First-principles data

## SeSnTe (space group C2/m, monoclinic), +1% biaxial strain in the (100) plane
DFT-PBEsol results
remark: doubtful: the average over energy may be far from the value at the Fermi level itself, and can even change the other way
D(E) averaged from about 0.2 eV below to about 0.2 eV above E_F: 0.452 states/eV per atom

## AsHgSb (space group P3m1, trigonal), +1% biaxial strain in the (0001) plane
DFT-r2SCAN results
ε_⊥ (normal to the (0001) plane): -1.848 %